Calculated properties

Task: estimate the HSEsol result for Ga₂RuZr₆ in P6̄2m, no. 189.
Answer: calculated VBM–CBM gap 0.00 eV

Task: estimate the DFT (PBEsol) result for Pt3Rh2Al in Cmmm (on the lattice of Pt3Cu2Al).
Answer: Debye temperature from elastic constants 300.1 K